| formula | symmetry | theory | result |
|---|---|---|---|
| rhombohedral UVF6 | R-3 | r2SCAN+U | energy of formation -3.61 eV/atom |
| ScFe2Si2 | Pbcm | GGA-PBE | net moment 0.00 μB/atom |